Simulation summary

With HSE06@PBE, we obtain for CaGa4O7 (C2/c) a calculated E_gap of 4.16 eV.
With DFT-PBEsol, we obtain for GaAl3P2As2 (P3m1) a calculated E_gap of 1.26 eV.